Computed values

## SrPdO3 [P63mc]
DFT-r2SCAN results
remark: has imaginary modes
most imaginary phonon frequency: -113 cm-1
highest phonon frequency: 648 cm-1
highest longitudinal phonon frequency at gamma: 638 cm-1